{"formula": "reaction Si(CH3)3(N(CH3)2)* → Si(CH3)2(N(CH3)2)* + CH3* on Mo(110)", "xc": "r2SCAN+rVV10//rev-vdW-DF2", "remark": "not checked against measurements", "reaction energy for separately adsorbed reactants and products [eV]": -1.51}
{"formula": "scission of surface-bound CH₃C(C)CHCC into surface-bound CH₃C(C)CHC and a carbon adatom on Ru(0001)", "xc": "RPBE//rev-vdW-DF2", "remark": "not checked against measurements", "reaction energy for separately adsorbed reactants and products [eV]": -0.59}
{"formula": "amorphous Al2O3 with 7.2 OH per nm²", "case": "reaction O-H* + EtI → O-C2H5* + HI (EtI = iodoethane), 1.11 nm² cell", "xc": "rev-vdW-DF2//r2SCAN+rVV10", "remark": "not checked against measurements; one patch of a glass that a learned potential made; other bonds change too; the slab has a lower form", "energy of the adsorbed products relative to the separated reactants [eV]": 0.21, "overall reaction energy, separated reactants to separated products [eV]": 0.38, "energy of desorption of the volatile product [eV]": 0.17}
{"formula": "bare W(110) surface", "case": "reaction MoO2Cl2 → MoO2Cl* + Cl* (dissociative adsorption), lateral cell area of 1.13 nm²", "xc": "r2SCAN+rVV10", "remark": "not checked against measurements", "reaction energy ΔE, separated reactants → product [eV]": -5.13, "E(product, best site found) − E(separated reactants) [eV]": -5.66}
{"formula": "amorphous SiO₂ with 4.1 OH/nm²", "case": "reaction [C4H9O3P]H* + Ru(EtCp)(dmpd) → [C4H9O3P]Ru(EtCp)* + Hdmpd (Ru(EtCp)(dmpd) = (2,4-dimethylpentadienyl)(ethylcyclopentadienyl)ruthenium) at a full inhibitor layer of butylphosphonic acid (bound by BuPO3H2 + OH* → PC4H10O3* + H2O; 3.4 per nm²), slab cell with a surface area of 1.45 nm²", "xc": "optB88-vdW//r2SCAN+rVV10", "remark": "not checked against measurements; one patch of a glass that a learned potential made; the slab has a lower form", "energy of the adsorbed products relative to the separated reactants [eV]": -0.75}
{"formula": "reaction Ir(CH2CHCHCH2)(Cp)* → Ir(Cp)* + CH2CHCHCH2* on Ir(111)", "xc": "rev-vdW-DF2", "remark": "this method puts whole depositions too far uphill", "reaction energy for separately adsorbed reactants and products [eV]": -3.13}
{"formula": "reaction Ti(N(CH3)2)2(NH2)(Cp)* → Ti(N(CH3)2)(NH2)(Cp)* + N(CH3)2* on N/Ti-terminated TiN(100)", "xc": "rev-vdW-DF2", "remark": "this method puts whole depositions too far uphill", "reaction energy for separately adsorbed reactants and products [eV]": -0.59}
{"formula": "the reaction Ti(CH3)Cl* → Ti(CH3)* + Cl* on Si-terminated C54-TiSi2(111)", "xc": "RPBE//rev-vdW-DF2", "remark": "this method puts whole depositions too far uphill", "reaction energy for separately adsorbed reactants and products [eV]": 0.53}